Calculated properties

monoclinic Br3 Cr1 In1 (space group #14) was studied in r2SCAN+U+rVV10, where its bulk modulus B equals 19 GPa. orthorhombic Cu1 Se3 Ta1 (space group #62) was studied in r²SCAN, where its bulk modulus B equals 44 GPa.